According to GGA-PBEsol, orthorhombic Co1 P1 Ti2 (space group Amm2) has a density of states within about 0.2 eV of the Fermi level of 1.171 states/eV per atom, a mean Fermi velocity of 1.994 10⁵ m/s, a shear modulus (Hill average) of 71.85 GPa, a Young's modulus (Hill average) of 190.3 GPa, a Drude plasma energy (mean over directions) of 3.300 eV and a resistivity times mean free path, ρλ (mean over directions) of 10.04 10⁻¹⁶ Ω m². According to r²SCAN, tetragonal Ni1 Pt2 W1 (space group I4/mmm) has a density of states within about 0.2 eV of the Fermi level of 0.638 states/eV per atom, a mean Fermi velocity of 3.697 10⁵ m/s, a Drude plasma energy (mean over directions) of 4.345 eV, a Drude plasma energy (in the basal plane) of 4.783 eV, a Drude plasma energy (along c) of 3.299 eV and a resistivity times mean free path, ρλ (mean over directions) of 11.62 10⁻¹⁶ Ω m². According to OFR2, tetragonal As2 Ca1 Ir1 Ru1 (space group I-4m2) has a density of states within about 0.2 eV of the Fermi level of 0.373 states/eV per atom. According to GGA-PBEsol, SrScIr4 (space group F-43m) has a density of states within about 0.2 eV of the Fermi level of 0.909 states/eV per atom, a shear modulus (Hill average) of 61.36 GPa, a Young's modulus (Hill average) of 167.0 GPa, an elastic constant C11 of 258.7 GPa, an elastic constant C12 of 170.6 GPa and an elastic constant C44 of 76.65 GPa. At the r²SCAN level, tetragonal Cr1 Fe1 V4 (space group P4/mmm) ((001)-plane biaxial strain: +2%) shows a density of states within about 0.2 eV of the Fermi level of 0.682 states/eV per atom, an energy relative to the unstrained cell of 13.26 meV/atom and a mean in-plane stress, positive in tension of 8.334 GPa. According to vdW-DF-C09, trigonal C4 Si1 Ti1 V2 (space group P3m1) has a density of states within about 0.2 eV of the Fermi level of 0.380 states/eV per atom. According to GGA-PBEsol, orthorhombic Mo1 Si1 V2 (space group Ama2) (remark: doubtful: the average over energy may be far from the value at the Fermi level itself, and can even change the other way) has a density of states within about 0.2 eV of the Fermi level of 0.753 states/eV per atom. At the LDA level, Nb2Ta4Mo3 (space group P-3m1) shows a density of states within about 0.2 eV of the Fermi level of 0.886 states/eV per atom. At the HSE level, PtPb2 (space group Fm-3m) (on the lattice of PtIn2) shows a density of states within about 0.2 eV of the Fermi level of 0.319 states/eV per atom and a mean Fermi velocity of 11.36 10⁵ m/s. According to GGA-PBEsol, monoclinic Al1 As1 Ga3 N3 (space group Pm) ((001)-plane biaxial strain: +1.2%) has a density of states within about 0.2 eV of the Fermi level of 0.057 states/eV per atom, an energy relative to the unstrained cell of 3.153 meV/atom and a mean in-plane stress, positive in tension of 3.082 GPa. At the r2SCAN+SOC level, rhombohedral Cr1 V4 (space group R-3m) (at 12 GPa) shows a density of states within about 0.2 eV of the Fermi level of 1.249 states/eV per atom. According to rev-vdW-DF2, orthorhombic Ag1 Pd3 (space group Cmmm) has a density of states within about 0.2 eV of the Fermi level of 1.125 states/eV per atom and a mean Fermi velocity of 3.358 10⁵ m/s.